LAK on r2SCAN geometries predicts that an In atom (bonded to 5 O; to 6 O without the defect; 2.18 Å from the defect) at an O vacancy with one H 3.5 Å away (charge -1; as H on metal; the missing O was bonded to 3 In and 1 Zn; the metals nearest to the vacant site are In at 1.9 Å, In at 2.2 Å, In at 2.2 Å, In at 2.4 Å and Zn at 2.9 Å) in amorphous In-Ga-Zn oxide (In:Ga:Zn = 4:2:3) (remark: such values missed their lab check, which had only other elements; a learned potential made the glass; it may ionize in a larger cell; metals trap two of the electrons, and in HSE06 such forms are almost never as stable as charge +1) has a ¹¹⁵In NQCC (C_Q) of 192 MHz.
RPBE + harmonic transition-state theory on rescaled rev-vdW-DF2 geometries and vibrations predicts that outward diffusion of C at the Mo(111) surface (1.9 C atoms/nm², from its most stable site 2.15 to 4.3 Å deep to that up to 2.15 Å deep) (remark: the same calculation in rev-vdW-DF2 missed its lab check) has a rate constant at 200 °C expressed as log₁₀(k/s⁻¹) of -3.7, a rate constant at 300 °C expressed as log₁₀(k/s⁻¹) of -0.8 and a rate constant at 400 °C expressed as log₁₀(k/s⁻¹) of 1.3.